binding of CH2N5⁻ to [Ni(CH2N5)(H2O)5]⁺ in water to form [Ni(CH2N5)2(H2O)4] and H2O, ligand, in any protonation state: 5-aminotetrazolate | r²SCAN-D4/SMD//B3LYP-D4 with 12 explicit outer waters (remark: the same calculation in ωB97M-V/SMD missed its lab check; the method's mean absolute error on like measurements is 1.9 log units) | log10 of the binding constant at 25 °C 3.4
the reaction CH3C(C)CH3* + O* → CH3C(C)CH2* + OH* on Ru(0001) | rev-vdW-DF2 | C-H distance in the transition state (breaking bond) 1.44 Å | H-O distance in the transition state (forming bond) 1.19 Å | magnitude of the transition state's imaginary frequency (rigid slab) 1206 cm-1 | net Bader charge on the adsorbate in the transition state -1.03 e | zero-point correction to the forward barrier -0.12 eV
amorphous In-Ga-Zn oxide (In:Ga:Zn = 1:4:1), O atom (bonded to 1 In and 2 Ga; 3.35 Å from the defect) at an O vacancy (charge +2; the missing O was bonded to 1 In and 2 Ga; nearest metals Ga at 2.4 Å, In at 2.5 Å, Ga at 2.9 Å, Ga at 2.9 Å and Ga at 3.3 Å) | LAK on r²SCAN geometries (remark: such values missed their lab check; a learned potential made the glass) | quadrupole coupling C_Q of ¹⁷O 4.72 MHz
the gas-phase dissociative ionization e⁻ + Y(OMe) → Y + OCH3⁺ (rearranged) + 2 e⁻ | B2GP-PLYP-D3(BJ)//ωB97X-D3(BJ) (remark: not checked against measurements; an atom's spin-orbit lowering may be too small) | thermochemical threshold energy at 0 K 12.44 eV
SrTiO3 (Pm-3m, cubic), cubic perovskite structure, in tension along [110], other stresses relaxed | DFT (r2SCAN) (remark: in r2SCAN the structure is unstable, or nearly so, even before it's strained; run without spin, though a magnetic state lies lower at the highest stress) | volume change (at 15% tensile strain) 9.6 % | volume change (at 17.5% tensile strain) 11.5 % | volume change (at 20% tensile strain) 13.5 % | volume change (at 22.5% tensile strain) 15.6 % | volume change (at 25% tensile strain) 17.8 % | volume change (at 27.5% tensile strain) 20.1 %
pair of neutral Ga and Ta atoms in vacuum, lowest-lying state found, classical elastic scattering, repulsive part of the interaction, vs. relative kinetic energy | scalar-relativistic MP2 (remark: not checked against measurements; less sure, as one determinant describes the pair poorly) | momentum-transfer cross section (at 100 eV) 4.45 Å²
cation-anion co-doped m-HfO2 (P21/c), Gd on 3.12% of cation sites, F on 1.56% of anion sites, zero external stress, random alloy modelled by one Hf31GdO63F SQS | r²SCAN+rVV10 | density 10.105 g/cm³ | effective polar phonon frequency 343 cm-1
the gas-phase dissociation SiH(NH2) → Si(NH2) + H | PBE0-D3(BJ)//ωB97X-D3(BJ) (remark: not checked against measurements) | bond dissociation energy at 0 K 3.04 eV
interstitial Co impurity in hydrogenated silicon nitride dielectric (amorphous SiN:H, [H] = 20 at.%), charge +3, Fermi level at the gap centre, ⟨lowest-energy site⟩ averaged over the simulation cells | DFT (r2SCAN) (remark: not checked against measurements; the glass is a bond-switching model; charge or spin leaves the guest in some cells; an electronic state is unsure) | solution energy (against bulk Co) 5.88 eV | solution energy (against a free Co atom) 1.25 eV
Ag lattice-matched in-plane to an Al(111) substrate | RPBE (remark: the same calculation in r2SCAN+rVV10 missed its lab check on wetting) | energy per atom to add monolayer 1 from the unstrained bulk metal (negative if it wets) -0.11 eV | energy per atom to add monolayer 2 from the unstrained bulk metal 0.01 eV | energy per atom to add monolayer 3 from the unstrained bulk metal 0.03 eV | change in surface energy from the first monolayer, against the bulk metal -0.25 J/m² | binding energy per atom of the first monolayer against free atoms (positive if bound) 2.13 eV | energy per atom to bury the first monolayer under the substrate's top layer 0.09 eV
aqueous cleavage of the Si-C bond of Si(OH)3-CH2OH (a cluster model of a low-k film, as made or after a plasma) by acid hydrolysis with H3O⁺, 3 extra explicit H2O, [etchant] = 1 M, dissociative mechanism | PBE0-D3(BJ)/SMD//B3LYP-D4 (remark: this method missed its lab check; probably too high, as the hydronium must stay beside the bond) | Gibbs energy of the reactant complex relative to the separated reactants (25 °C) 19.0 kJ/mol | Gibbs energy of the first transition state relative to the separated reactants (Si-C breaks and H transfer, 25 °C) 177.0 kJ/mol | Gibbs energy of the intermediate relative to the separated reactants (with the bond broken and nothing in its place, 25 °C) 108.8 kJ/mol | Gibbs energy of the product complex relative to the separated reactants (25 °C) -85.0 kJ/mol
electron attachment to an isolated MoO(OH) molecule with dissociation into neutral MoO and the OH⁻ anion | B2GP-PLYP-D3(BJ)//ωB97X-D3(BJ) (remark: not checked against measurements) | thermochemical threshold energy at 0 K 3.30 eV
electron-attachment-induced cleavage of vapor-phase SiClBr2I into neutral SiClBrI and the atomic bromine anion | PBE0-D3(BJ)//ωB97X-D3(BJ) (remark: not checked against measurements) | thermochemical threshold energy at 0 K 0.41 eV
Al2O3/In0.5Ga0.5As(110), In atom (bonded to 4 As at 2.61 to 2.62 Å; 7.1 Å into the In0.5Ga0.5As from the interface) in a stack | PBEsol ΔSCF on HSE06 geometries (remark: atoms' shifts narrowly missed their lab check; one small model of the interface; the alloy is an ordered stand-in) | core-level In 3d binding-energy shift (relative to the mean line inside the In0.5Ga0.5As) 0.03 eV | initial-state part of the In 3d shift (relative to the mean line inside the In0.5Ga0.5As) 0.03 eV | final-state (screening) part of the In 3d shift (relative to the mean line inside the In0.5Ga0.5As) 0.00 eV
gas-phase dissociation GaMe2F → GaMe2 + F | B2GP-PLYP-D3(BJ)//ωB97X-D3(BJ) (remark: not checked against measurements) | bond dissociation energy at 0 K 5.83 eV
sublimation Al2(C2H6NO)2(Et)4(s) → Al2(C2H6NO)2(Et)4(g) (C2H6NO has SMILES NCC[O-]), molecular crystal, space group P21/c, Z = 2 in the primitive cell | PBE0-D4//rev-vdW-DF2 (remark: the same calculation in rev-vdW-DF2 missed its lab check on differences between like compounds) | static sublimation energy (no vibrations) 135.0 kJ/mol | sublimation enthalpy at 298 K 130.4 kJ/mol | D4 dispersion part of the static sublimation energy 113.7 kJ/mol